DFT results

crystal; functional; valence-band offset (film minus the substrate) [eV]; conduction-band offset (film minus the substrate) [eV]
I-42d AgAlTe2(101) on I-42m Zr3GeO8(101); r2SCAN+rVV10 with HSE06 band edges; 3.28; -0.47